Relaxed structures from a DFT study of an ordered monolayer of the phosphonic acid C11H25O3P (R-PO(OH)2 → RPO3H* + ½ H2, R = undecyl) on bare Ta(110)

They can include metastable forms, forms that only their symmetry keeps from distorting, and reference structures, such as a clean host or a free molecule. Many lattices were held, and may come from another functional. Learned potentials proposed many of the starting structures, and made any amorphous part.

A slab (22 C, 48 H, 6 O, 2 P and 20 Ta atoms), relaxed in rev-vdW-DF2 with the first 10 atoms held:
98
Lattice="6.6556 5.3786 0 -3.8032 2.6893 0 0 0 42" pbc="T T F"
Ta -1.902 1.345 1
Ta 0.951 1.345 1
Ta 0 4.034 1
Ta 2.852 4.034 1
Ta 1.902 6.723 1
Ta 0 0 3.329
Ta -0.951 2.689 3.329
Ta 1.902 2.689 3.329
Ta 0.951 5.379 3.329
Ta 3.803 5.379 3.329
Ta 0.012 4.03 5.617
Ta 2.831 4.013 5.591
Ta 0.961 1.335 5.673
Ta -1.896 1.363 5.663
Ta 1.896 6.737 5.662
Ta 3.731 5.333 7.772
Ta -0.887 2.757 7.89
Ta -3.771 2.706 8.008
Ta 0.979 5.309 8.019
Ta 1.896 2.731 8.085
O 5.033 5.496 9.569
O -2.239 2.554 9.784
O 0.867 5.665 10.186
O 2.148 2.607 10.29
P 4.5 6.582 10.545
H 2.267 6.045 10.661
H 0.824 3.257 10.921
P -0.309 5.142 11.031
O 3.125 6.203 11.204
O 0.046 3.662 11.442
H -0.084 1.4 11.711
C -1.111 1.142 12.006
H 5.562 5.447 12.269
H 3.122 4.352 12.39
C 3.3 3.288 12.615
H -1.803 3.014 12.864
H 2.352 2.895 13.032
C -1.612 1.978 13.188
H 1.586 6.147 13.211
H 4.075 6.954 13.537
C 0.625 5.812 13.641
H 0.752 4.744 13.891
H 0.367 2.346 13.958
C -0.608 1.982 14.338
H 3.97 4.987 14.635
H -0.431 0.944 14.682
C 4.124 3.926 14.909
H -1.205 3.887 15.173
H 3.157 3.585 15.331
C -1.04 2.848 15.52
H 2.371 6.849 15.568
H -2.022 2.499 15.898
C 1.398 6.528 15.99
H 0.96 3.176 16.27
H 1.535 5.474 16.298
C -0.024 2.845 16.66
H 4.715 5.744 16.889
H 0.13 1.807 17.013
C 4.867 4.695 17.212
H -0.577 4.767 17.489
H 3.894 4.369 17.631
C -0.419 3.729 17.841
H 3.097 7.675 17.902
H -1.399 3.396 18.239
C 2.122 7.348 18.315
H 1.593 4.053 18.562
H 2.273 6.304 18.652
C 0.615 3.722 18.965
H -1.257 1.196 19.172
H 0.772 2.683 19.314
C 5.561 5.535 19.515
H 0.071 5.641 19.808
H 4.588 5.201 19.928
H -2.881 3.189 20.225
C 0.234 4.603 20.155
C -0.048 0.148 20.629
H -0.741 4.268 20.562
H 2.253 4.928 20.86
H 2.98 7.176 20.964
C 1.279 4.593 21.27
H -0.633 2.047 21.492
H 1.441 3.554 21.613
C -0.442 1.009 21.829
H 4.54 3.817 22.114
H 5.25 6.024 22.237
H 1.554 1.417 22.547
C 0.907 5.472 22.464
C 0.601 1.02 22.946
H -0.062 5.133 22.878
H 2.941 5.802 23.177
H -2.989 2.671 23.257
C 1.966 5.463 23.566
H -0.051 2.883 23.879
H 2.108 4.448 23.973
C 0.167 1.84 24.16
H 1.69 6.125 24.402
H -0.749 1.421 24.61
H 0.943 1.855 24.94

A slab (22 C, 48 H, 6 O, 2 P and 20 Ta atoms), relaxed in rev-vdW-DF2 with the first 10 atoms held:
98
Lattice="6.6556 5.3786 0 -3.8032 2.6893 0 0 0 42" pbc="T T F"
Ta -1.902 1.345 1
Ta 0.951 1.345 1
Ta 0 4.034 1
Ta 2.852 4.034 1
Ta 1.902 6.723 1
Ta 0 0 3.329
Ta -0.951 2.689 3.329
Ta 1.902 2.689 3.329
Ta 0.951 5.379 3.329
Ta 3.803 5.379 3.329
Ta 0.937 1.334 5.635
Ta 0.003 4.049 5.614
Ta 2.857 4.05 5.63
Ta 4.743 6.707 5.641
Ta 1.907 6.731 5.653
Ta -0.925 2.665 7.778
Ta 1.878 2.725 7.911
Ta 0.934 5.4 7.996
Ta 3.801 5.377 8.134
Ta 2.845 8.041 8.127
O 1.87 2.453 10.132
O 0.626 5.208 10.15
O -3.461 2.63 10.217
O 3.748 5.51 10.242
H 0.348 2.626 10.419
O -0.613 2.985 10.418
P -0.649 4.558 10.711
P 3.346 6.738 11.083
H 1.318 6.1 11.179
O 1.986 6.479 11.852
H -1.17 1.347 12.092
C -2.176 1.581 12.472
C -0.628 4.802 12.494
H 3.306 3.2 12.639
H -2.195 2.654 12.721
H 1.439 4.259 12.795
H 2.175 1.865 12.885
H 0.286 2.948 13.137
C 0.461 4.033 13.246
H 4.206 5.064 13.495
C 4.17 6.142 13.732
H 3.147 6.365 14.086
H -0.457 0.81 14.489
C 0.476 4.409 14.725
C -1.475 1.081 14.837
H 0.673 5.495 14.811
H -1.458 2.177 15.005
H 2.511 3.845 15.192
H -0.531 4.248 15.152
H 1.319 2.562 15.469
C 1.493 3.651 15.571
H 4.908 4.667 16.025
C 4.903 5.765 16.17
H 3.883 6.025 16.516
H 0.283 0.502 16.894
C 1.404 4.043 17.044
H 1.593 5.132 17.136
C -0.736 0.762 17.25
H -0.738 1.862 17.385
H 0.365 3.891 17.392
H 3.395 3.47 17.674
H 2.172 2.208 17.897
C 2.348 3.299 17.983
H 1.862 7.055 18.461
C 5.676 5.465 18.599
H 4.667 5.735 18.972
H -2.727 2.897 19.256
C 2.16 3.734 19.434
H 2.332 4.827 19.503
C 0.069 0.449 19.651
H 1.103 3.582 19.721
H 0.062 1.545 19.815
H 0.315 5.901 20.194
C 3.058 3.028 20.446
H -0.895 4.622 20.374
H 2.706 6.707 20.811
C 2.725 7.8 20.987
H 5.534 5.369 21.404
H -1.851 2.522 21.574
C 2.786 3.486 21.878
H 2.904 4.585 21.931
C -2.845 2.743 22.015
H 1.725 3.291 22.127
H 0.955 1.141 22.227
H 0.934 5.743 22.697
H -0.228 4.424 22.862
C -0.123 5.523 22.93
H 3.66 6.263 23.095
C 3.661 7.344 23.322
H 2.672 7.562 23.768
H -0.896 2.048 23.916
C -1.892 2.27 24.336
C 3.361 3.292 24.352
H 3.513 4.379 24.465
H 2.309 3.082 24.611
H -1.9 3.333 24.627
H 0.194 5.476 25.095
H -2.009 1.673 25.254

A slab (22 C, 48 H, 6 O, 2 P and 20 Ta atoms), relaxed in rev-vdW-DF2 with the first 10 atoms held:
98
Lattice="6.6556 5.3786 0 -3.8032 2.6893 0 0 0 42" pbc="T T F"
Ta -1.902 1.345 1
Ta 0.951 1.345 1
Ta 0 4.034 1
Ta 2.852 4.034 1
Ta 1.902 6.723 1
Ta 0 0 3.329
Ta -0.951 2.689 3.329
Ta 1.902 2.689 3.329
Ta 0.951 5.379 3.329
Ta 3.803 5.379 3.329
Ta 0.961 1.347 5.629
Ta 0.014 4.036 5.624
Ta 4.745 6.721 5.6
Ta 2.848 4.02 5.663
Ta 1.888 6.724 5.661
Ta -0.923 2.684 7.752
Ta 0.007 0.033 8.03
Ta 0.963 5.351 8.022
Ta 3.77 5.426 7.997
Ta 1.892 2.616 8.163
O 3.829 5.339 10.054
O 2.061 2.432 10.24
O 6.363 5.223 10.215
O 1.122 5.753 10.189
P 5.017 4.554 10.642
H -0.279 1.234 10.841
H 1.187 4.778 11.209
O -0.225 2.124 11.366
P 1.268 2.594 11.531
O 1.234 4.077 12.006
C 4.762 4.722 12.421
H -1.853 3.308 12.623
H 3.745 4.314 12.567
H 4.661 5.815 12.557
C 1.982 1.687 12.901
H -0.752 4.641 12.956
H 2.067 5.763 13.308
H 2.887 7.332 13.433
C 1.9 6.837 13.481
H 0.212 1.665 14.166
C 1.279 1.945 14.239
H 1.3 3.027 14.469
H 4.009 4.004 14.798
C 5.062 4.347 14.859
H -1.869 2.777 15.142
H 5.004 5.43 15.088
C -1.868 3.859 15.384
H -0.802 4.151 15.461
H 1.988 5.22 15.778
C 1.922 6.3 16.02
H 2.965 6.647 16.156
H 0.173 1.12 16.635
C 1.244 1.389 16.729
H 1.262 2.469 16.979
H 3.882 3.503 17.136
C 1.134 6.482 17.318
H -1.921 2.204 17.605
H 4.908 4.87 17.582
C -1.941 3.279 17.876
H -0.882 3.576 18.01
H 1.705 4.609 18.237
C 1.665 5.684 18.507
H 2.71 5.98 18.723
H 0.043 0.495 19.036
C -2.696 3.449 19.194
H 1.109 1.83 19.484
H 3.566 2.891 19.53
C 0.811 5.855 19.763
H -2.111 1.545 20.044
H 4.587 4.238 20.046
C -2.14 2.611 20.346
H -1.088 2.898 20.544
H 1.328 3.958 20.663
C 1.295 5.028 20.953
H 2.339 5.305 21.198
H 2.639 7.866 21.41
C -2.963 2.753 21.626
H 0.822 1.129 21.931
H -0.629 4.934 21.942
C 0.42 5.186 22.196
H 4.21 3.563 22.501
H 4.21 6.215 22.492
C -2.461 1.903 22.792
H -1.409 2.166 23.019
H 0.864 3.262 23.069
C 0.875 4.326 23.375
H 1.929 4.56 23.613
H 2.294 7.189 23.814
C 3.344 7.441 24.053
H 0.483 0.439 24.35
H -1.045 4.276 24.415
C 0.012 4.512 24.623
H 3.81 5.514 24.965
H 0.054 5.555 24.98
C 3.826 6.586 25.224
H 0.346 3.864 25.448
H -1.794 1.463 25.504
H 3.193 6.725 26.114

A slab (22 C, 48 H, 6 O, 2 P and 20 Ta atoms), relaxed in rev-vdW-DF2 with the first 10 atoms held:
98
Lattice="6.6556 5.3786 0 -3.8032 2.6893 0 0 0 42" pbc="T T F"
Ta -1.902 1.345 1
Ta 0.951 1.345 1
Ta 0 4.034 1
Ta 2.852 4.034 1
Ta 1.902 6.723 1
Ta 0 0 3.329
Ta -0.951 2.689 3.329
Ta 1.902 2.689 3.329
Ta 0.951 5.379 3.329
Ta 3.803 5.379 3.329
Ta 0.948 1.35 5.636
Ta -0.003 4.01 5.65
Ta 2.875 4.035 5.612
Ta 1.911 6.726 5.608
Ta -1.903 1.354 5.674
Ta -0.042 0.046 7.871
Ta 1.933 2.716 7.88
Ta 1.006 5.381 7.922
Ta -0.947 2.664 8.102
Ta 3.849 5.291 8.062
O -2.7 2.5 9.764
O 0.856 5.4 10.129
O 2.085 2.529 10.153
O 3.78 5.387 10.223
H 0.722 2.845 10.463
O -0.273 3.162 10.452
P -0.386 4.738 10.721
P 3.689 6.784 10.841
H 1.552 6.568 10.941
O 2.273 7.014 11.506
H -0.87 1.384 11.966
C -1.892 1.646 12.271
H -1.912 2.733 12.465
C -0.369 4.995 12.5
H 3.508 3.399 12.638
H 1.73 4.585 12.796
H 2.455 2.001 12.905
H 0.663 3.193 13.096
C 0.765 4.285 13.237
H 4.435 5.19 13.383
C 4.375 6.28 13.552
H 3.33 6.515 13.828
H -0.298 1.041 14.406
C -1.339 1.295 14.694
C 0.736 4.618 14.726
H -1.361 2.397 14.812
H 0.899 5.706 14.849
H -0.278 4.42 15.119
H 2.768 4.068 15.232
H 1.58 2.775 15.48
C 1.743 3.866 15.588
H 5.026 4.928 15.945
C 4.999 6.031 16.044
H 3.963 6.287 16.344
H 0.351 0.836 16.828
C -0.684 1.083 17.144
C 1.615 4.261 17.057
H 1.799 5.351 17.149
H -0.714 2.186 17.246
H 0.568 4.109 17.378
H 3.589 3.679 17.728
H 2.35 2.436 17.963
C 2.537 3.527 18.026
H 5.706 4.717 18.395
C 5.698 5.82 18.503
H 4.675 6.085 18.84
H -2.728 3.282 19.228
C 2.336 4 19.463
H 2.521 5.093 19.507
C 0.053 0.845 19.578
H 0.039 1.946 19.703
H 1.273 3.869 19.742
H 0.476 6.145 20.239
C 3.216 3.309 20.5
H -0.766 4.905 20.468
H 2.651 7.143 20.789
C -0.193 0.174 20.929
H 5.451 5.818 21.297
H -1.943 2.993 21.594
C 2.963 3.826 21.915
H 3.132 4.921 21.931
C -2.954 3.223 21.988
H 0.835 1.627 22.166
H 1.895 3.687 22.17
H 1.091 6.003 22.729
C 3.83 3.169 22.986
H -0.145 4.766 22.97
H 3.498 6.776 23.119
C -3.152 2.486 23.313
H 6.307 5.415 23.721
H -1.073 2.556 23.972
C -2.079 2.811 24.35
C 3.565 3.711 24.39
H 3.79 4.789 24.448
H -2.077 3.884 24.6
H 2.507 3.582 24.675
H 0.378 5.89 25.146
H -2.235 2.251 25.285

A slab (11 C, 24 H, 3 O, 1 P and 12 Ta atoms), relaxed in rev-vdW-DF2 with the first 6 atoms held:
51
Lattice="4.754 2.6893 0 -3.8032 2.6893 0 0 0 42" pbc="T T F"
Ta -1.902 1.345 1
Ta 0.951 1.345 1
Ta 0 4.034 1
Ta 0 0 3.329
Ta -0.951 2.689 3.329
Ta 1.902 2.689 3.329
Ta -0.011 4.014 5.649
Ta -1.9 1.345 5.664
Ta 0.966 1.368 5.651
Ta 0.004 0.002 7.733
Ta -0.948 2.685 8.126
Ta 1.919 2.712 8.099
O -0.774 2.559 10.216
O 1.803 2.849 10.251
H 3.28 2.286 10.977
P 0.461 3.016 11.008
O 0.249 4.532 11.451
H 0.856 1.029 12.156
C 0.616 2.049 12.51
H -1.512 1.768 12.806
H 1.503 2.421 13.057
C -0.621 2.017 13.412
H -0.802 3.02 13.842
H 4.45 2.68 14.068
C -0.454 0.985 14.53
H 2.184 3.436 14.946
H 0.475 1.204 15.093
C 3.125 3.61 15.505
H -1.755 1.903 16.004
H -0.384 4.228 16.051
C 3.3 2.517 16.559
H 1.199 2.253 17.023
H 4.25 2.686 17.104
C 2.151 2.427 17.563
H -1.318 3.044 18.094
H 2.031 3.403 18.074
C -1.451 4.017 18.607
H 0.262 1.011 19.071
H -0.502 4.2 19.149
C 1.206 1.217 19.612
H 1.058 2.195 20.11
H -2.192 1.853 20.169
C -2.374 2.825 20.67
H 4.094 2.461 21.085
H -1.446 3.049 21.233
C -3.538 2.678 21.651
H 0.089 0.956 22.156
H 1.609 3.295 22.217
C 1.447 4.275 22.696
H -2.417 1.805 23.308
H 0.587 4.178 23.377

A slab (11 C, 24 H, 3 O, 1 P and 12 Ta atoms), relaxed in rev-vdW-DF2 with the first 6 atoms held:
51
Lattice="4.754 2.6893 0 -3.8032 2.6893 0 0 0 42" pbc="T T F"
Ta -1.902 1.345 1
Ta 0.951 1.345 1
Ta 0 4.034 1
Ta 0 0 3.329
Ta -0.951 2.689 3.329
Ta 1.902 2.689 3.329
Ta 2.841 4.022 5.645
Ta 0.948 1.34 5.659
Ta 0.013 4.051 5.652
Ta -0.952 2.692 7.776
Ta 1.903 2.677 8.012
Ta 0.937 5.368 8.122
O 1.694 2.653 10.229
O 0.897 5.107 10.228
H -1.436 3.874 10.545
O -0.759 3.123 10.584
P 0.725 3.695 10.804
H -2.612 2.86 12.615
C 0.883 3.795 12.6
H -1.724 1.361 12.882
H -0.05 4.28 12.944
H 0.857 2.762 12.994
C -2.665 1.886 13.133
C -2.785 2.109 14.642
H -1.581 3.905 14.681
H 0.999 5.294 14.848
H -0.692 2.439 15.12
C -1.665 2.955 15.246
H 1.921 3.821 15.164
H 3.128 2.376 16.75
C -1.892 3.276 16.724
H 0.937 1.105 16.835
H -1.99 2.332 17.297
H 0.18 3.607 17.264
C -0.791 4.136 17.343
H -0.776 0.904 18.815
C 2.749 1.813 18.804
H 1.782 2.349 18.877
H 1.016 4.824 19.349
C 3.853 2.673 19.42
H -1.178 3.577 19.399
H 0.058 2.161 20.836
C 3.597 3.062 20.877
H 2.625 3.59 20.953
H 0.913 0.721 21.388
C -0.053 1.255 21.463
H 3.493 2.147 21.492
C -0.306 1.661 22.913
H -1.245 2.232 23.008
H 0.509 2.289 23.307
H -0.391 0.775 23.565

A slab (11 C, 24 H, 3 O, 1 P and 12 Ta atoms), relaxed in rev-vdW-DF2 with the first 6 atoms held:
51
Lattice="4.754 2.6893 0 -3.8032 2.6893 0 0 0 42" pbc="T T F"
Ta -1.902 1.345 1
Ta 0.951 1.345 1
Ta 0 4.034 1
Ta 0 0 3.329
Ta -0.951 2.689 3.329
Ta 1.902 2.689 3.329
Ta 2.84 4.013 5.645
Ta 0.015 4.056 5.649
Ta 0.952 1.345 5.66
Ta -0.95 2.69 7.73
Ta 0.015 0.022 8.094
Ta 1.904 2.686 8.119
O 2.074 2.568 10.205
O -0.101 0.15 10.251
H -2.432 2.291 10.966
P 3.309 3.023 10.999
O -1.647 1.855 11.426
H -0.191 3.72 12.17
C 3.417 2.064 12.511
H 1.267 1.94 12.733
H 0.505 5.089 13.073
C 2.152 2.11 13.375
H 2.033 3.12 13.81
H -1.562 2.747 14.025
C -1.629 3.75 14.488
H 0.027 1.107 14.776
H -0.713 3.87 15.097
C 0.946 1.132 15.394
H 0.927 2.112 15.91
H 1.836 4.413 15.913
C -2.922 2.702 16.433
H 3.492 2.8 16.719
H -2.003 2.717 17.05
C 4.409 2.794 17.34
H 0.508 3.38 17.836
H -0.336 1.077 17.868
C 0.517 4.354 18.365
H 2.175 1.749 18.655
H 1.434 4.35 18.985
C 3.094 1.758 19.273
H -0.793 2.349 19.786
H 3.098 2.736 19.792
C -0.78 3.326 20.309
H 0.887 0.727 20.633
H 0.146 3.33 20.914
C -1.99 3.415 21.238
H 1.832 1.697 21.766
H 2.646 3.988 21.76
C -2.043 2.28 22.26
H -1.137 2.269 22.889
H -2.914 2.375 22.927

A slab (22 C, 48 H, 6 O, 2 P and 28 Ta atoms), relaxed in rev-vdW-DF2 with the first 14 atoms held:
106
Lattice="8.5572 8.0679 0 -3.8032 2.6893 0 0 0 42" pbc="T T F"
Ta -1.902 1.345 1
Ta 0.951 1.345 1
Ta 0 4.034 1
Ta 2.852 4.034 1
Ta 1.902 6.723 1
Ta 4.754 6.723 1
Ta 3.803 9.412 1
Ta 0 0 3.329
Ta -0.951 2.689 3.329
Ta 1.902 2.689 3.329
Ta 0.951 5.379 3.329
Ta 3.803 5.379 3.329
Ta 2.852 8.068 3.329
Ta 5.705 8.068 3.329
Ta 0.944 1.327 5.63
Ta 2.857 4.045 5.618
Ta 4.771 6.746 5.65
Ta 3.796 9.396 5.647
Ta -0.007 4.022 5.705
Ta 1.91 6.74 5.662
Ta 6.658 9.403 5.669
Ta 1.888 2.699 7.747
Ta 3.784 5.412 7.774
Ta 4.769 10.714 7.807
Ta 0.945 5.412 8.135
Ta 2.838 8.054 8.102
Ta -0.962 2.616 8.164
Ta 5.732 8.089 8.171
O -0.593 2.884 10.235
O 0.561 5.198 10.163
O 5.742 7.869 10.264
O 2.624 8.07 10.257
H 1.281 1.906 10.385
P -0.404 4.259 10.909
H 3.486 6.771 10.853
P 5.658 6.513 10.979
O 1.948 2.223 11.061
O 4.144 6.074 11.174
H 4.631 9.363 12.056
H 2.283 4.437 12.182
H 7.742 8.282 12.277
C 0.178 4.144 12.619
H 1.433 5.912 12.618
C 6.33 6.675 12.635
C 3.944 9.948 12.697
H 0.241 3.07 12.865
C 1.523 4.839 12.87
H 2.494 8.358 13.094
H 5.626 7.302 13.211
H -0.613 4.578 13.254
H -1.993 1.924 13.715
H 4.106 4.756 13.92
H -2.704 3.526 13.957
C 4.44 9.965 14.143
H 3.385 6.331 14.241
C -2.721 2.484 14.335
C 1.985 4.683 14.318
H 4.424 8.931 14.545
H 1.992 3.607 14.592
C 3.373 5.271 14.568
H 7.525 7.844 14.768
H 1.253 5.158 15
H -0.154 2.503 15.46
H 2.147 7.898 15.64
H -0.879 4.092 15.738
C -2.292 2.454 15.802
H 5.244 6.811 15.878
C 3.823 5.19 16.027
C -0.907 3.036 16.073
H 6.235 9.475 16.166
C 5.218 5.768 16.255
H -3.041 2.999 16.41
H 3.799 4.134 16.364
H 3.093 5.725 16.667
H 1.631 3.02 17.223
H 3.99 8.481 17.271
C -0.508 2.961 17.546
H 0.903 4.6 17.532
H 7.069 7.389 17.475
C 5.677 5.757 17.714
C 0.874 3.537 17.844
H -0.542 1.904 17.879
C 3.266 9.05 17.888
H 1.866 7.407 18.1
H -1.263 3.491 18.158
H 4.95 6.316 18.335
H 5.86 9.158 18.833
H -3.446 2.677 19.009
H 3.401 3.53 19.003
C 1.266 3.43 19.317
H 2.646 5.094 19.324
C 3.762 9.095 19.334
C 5.146 9.732 19.454
H 1.256 2.364 19.623
C 2.637 4.03 19.629
H 3.788 8.068 19.751
H 0.497 3.928 19.939
H 6.843 6.969 19.955
H -1.883 2.205 20.92
C 5.668 9.823 20.887
C 3.02 3.911 21.103
H 4.02 4.331 21.3
H 3.027 2.856 21.426
H 5.732 8.825 21.352
H 5.004 10.44 21.515
H 2.3 4.446 21.743

A slab (22 C, 48 H, 6 O, 2 P and 28 Ta atoms), relaxed in rev-vdW-DF2 with the first 14 atoms held:
106
Lattice="8.5572 8.0679 0 -3.8032 2.6893 0 0 0 42" pbc="T T F"
Ta -1.902 1.345 1
Ta 0.951 1.345 1
Ta 0 4.034 1
Ta 2.852 4.034 1
Ta 1.902 6.723 1
Ta 4.754 6.723 1
Ta 3.803 9.412 1
Ta 0 0 3.329
Ta -0.951 2.689 3.329
Ta 1.902 2.689 3.329
Ta 0.951 5.379 3.329
Ta 3.803 5.379 3.329
Ta 2.852 8.068 3.329
Ta 5.705 8.068 3.329
Ta 0.953 1.342 5.649
Ta 2.844 4.022 5.625
Ta 1.912 6.744 5.629
Ta -0.017 4.009 5.66
Ta 4.768 6.744 5.664
Ta 3.796 9.406 5.656
Ta 6.653 9.412 5.673
Ta 0.934 5.383 7.76
Ta 3.8 5.386 7.775
Ta 4.767 10.733 7.788
Ta -0.993 2.666 8.132
Ta 1.929 2.706 8.079
Ta 2.834 8.046 8.089
Ta 5.708 8.075 8.182
O 1.774 3.06 10.126
O 2.585 8.015 10.229
O -0.79 2.69 10.293
O 5.726 7.809 10.291
H 3.433 6.723 10.792
P 0.583 2.661 11.012
P 5.602 6.436 10.97
H -2.219 3.4 11.086
O 4.076 6.005 11.103
O 0.895 1.223 11.609
H 0.182 4.759 11.936
H 4.509 9.117 12.081
C 0.479 3.796 12.395
H 7.691 8.026 12.444
H 2.616 4.145 12.485
C 6.216 6.468 12.659
C 3.85 9.667 12.777
H -0.357 3.481 13.046
H 2.317 8.12 13.035
C 1.782 3.957 13.186
H 5.525 7.088 13.258
H 1.461 6.044 13.633
H -2.077 1.524 13.67
H 2.012 3.016 13.72
H -2.753 3.107 14.06
C 1.692 5.111 14.184
C 4.382 9.555 14.206
H 3.811 5.512 14.319
C -2.761 2.045 14.37
H 4.366 8.494 14.527
H 0.837 4.946 14.867
H 7.502 7.396 14.898
C 2.966 5.304 15.005
H -0.128 2.036 15.27
H 3.219 4.357 15.521
H 2.581 7.372 15.532
H -0.867 3.593 15.673
C -2.227 1.922 15.796
C -0.835 2.526 15.971
C 2.853 6.424 16.038
H 6.35 8.924 16.095
H 4.975 6.841 16.183
H -2.929 2.417 16.496
H 2.01 6.204 16.723
H 1.794 2.631 16.848
C 4.124 6.629 16.861
H 0.997 4.151 17.274
C -0.291 2.423 17.395
H 4.382 5.684 17.375
H 3.831 8.713 17.361
C 1.076 3.085 17.562
H -0.227 1.357 17.691
C 4 7.754 17.888
H -1.011 2.888 18.097
H 6.135 7.959 18.197
H -0.104 6.016 18.41
H 3.095 7.588 18.505
C 5.215 7.882 18.807
H 2.829 4.789 18.887
C 1.642 2.989 18.978
C 2.973 3.724 19.146
H 5.058 10.011 19.155
H 1.772 1.924 19.251
H 5.323 6.952 19.398
H 0.905 3.398 19.697
C 5.137 9.081 19.752
H -1.295 1.19 20.109
H 4.203 9.023 20.343
C 3.553 3.614 20.555
H 0.721 6.818 20.636
C 6.331 9.192 20.701
H -0.096 5.249 20.841
H -2.375 3.268 21.087
H 2.874 4.061 21.299
H 6.413 8.259 21.29
C -2.321 2.32 21.648
H -1.45 2.377 22.319
H 5.332 10.327 22.276

A slab (22 C, 48 H, 6 O, 2 P and 28 Ta atoms), relaxed in rev-vdW-DF2 with the first 14 atoms held:
106
Lattice="-9.5081 2.6893 0 -0.9508 -5.3786 0 0 0 42" pbc="T T F"
Ta -2.852 -4.034 1
Ta -9.508 -1.345 1
Ta -6.656 -1.345 1
Ta -3.803 -1.345 1
Ta -0.951 -1.345 1
Ta -7.606 1.345 1
Ta -4.754 1.345 1
Ta -7.606 -2.689 3.329
Ta -4.754 -2.689 3.329
Ta -1.902 -2.689 3.329
Ta -8.557 0 3.329
Ta -5.705 0 3.329
Ta -2.852 0 3.329
Ta 0 0 3.329
Ta -2.864 -4.03 5.62
Ta -3.822 -1.36 5.636
Ta -6.643 -1.326 5.649
Ta -7.601 1.34 5.641
Ta -9.507 -1.347 5.709
Ta -0.943 -1.333 5.673
Ta -4.764 1.339 5.674
Ta -2.91 0.029 7.746
Ta -7.554 -2.709 7.771
Ta -1.923 -2.671 7.846
Ta -8.497 0.04 7.935
Ta -0.969 -5.373 8.142
Ta -4.722 -2.708 8.099
Ta -5.738 -0.032 8.203
O -0.502 -2.553 9.63
O -0.913 -4.993 10.211
O -4.523 -2.574 10.23
O -5.714 -0.298 10.317
H -7.089 -3.044 10.44
P -0.899 -3.558 10.772
H -3.105 -2.999 10.811
P -5.506 -1.656 11
O -6.851 -2.482 11.24
O -2.284 -3.14 11.393
H -7.739 0.614 11.732
H -2.912 -0.755 12.017
H -8.623 -1.607 12.12
C -9.333 -0.772 12.208
H -9.209 1.415 12.289
C -8.565 0.535 12.461
H -3.987 0.561 12.509
C -4.893 -1.406 12.662
C -3.68 -0.471 12.759
H -4.638 -2.411 13.045
H -10.005 -0.991 13.058
H -5.729 -1.034 13.281
H -6.065 1.339 13.449
H -1.054 -0.007 13.682
H -8.185 -2.824 13.947
C -8.02 0.534 13.899
H -3.021 -4.004 14.103
H -7.656 -0.485 14.142
C -3.09 -0.539 14.167
C -6.889 1.527 14.164
H -2.835 -1.593 14.394
C -1.85 0.324 14.378
H -8.854 0.718 14.605
H -3.867 -0.253 14.903
H -5.282 -3.313 15.142
H -9.746 -1.886 15.397
H -6.353 -1.975 15.57
C -6.357 1.461 15.597
H -1.286 -3.202 15.773
C -6.094 -3.019 15.835
C -1.34 0.265 15.818
H -6.088 0.414 15.842
C -1.059 -4.248 16.065
H -1.11 -0.786 16.082
H -7.164 1.734 16.305
H -2.152 0.574 16.504
H -3.532 -2.478 16.783
H -8.034 -1.038 17.029
H -4.592 -1.124 17.177
C -5.563 -3.053 17.269
H -9.078 0.339 17.386
H -5.31 -4.096 17.544
C -4.338 -2.161 17.473
C -10.07 -1.574 17.512
C -8.838 -0.693 17.71
H -9.836 -2.615 17.811
H -6.364 -2.743 17.968
H -1.374 -3.929 18.186
H -1.796 -1.538 18.412
H -6.283 -0.135 18.577
H -2.89 -0.206 18.784
C -3.808 -2.156 18.907
H -7.312 1.253 18.924
C -2.607 -1.228 19.097
C -8.302 -0.651 19.141
H -3.528 -3.187 19.202
C -7.061 0.234 19.271
H -8.061 -1.679 19.479
H -4.618 -1.853 19.597
H -9.092 -0.283 19.823
C -2.087 -1.195 20.533
H -1.214 -0.53 20.631
C -6.498 0.303 20.689
H -5.594 0.932 20.733
H -1.784 -2.201 20.869
H -6.228 -0.7 21.06
H -2.864 -0.835 21.227
H -7.236 0.726 21.39
